DFT results

At the HSE06 level, Ba on Pb's site in tetragonal PbTiO3 in P4mm shows a distance from the Ba atom to its nearest neighbour, O (charge 0) of 2.72 Å and a displacement of the Ba atom from the lattice site (charge 0) of 0.34 Å.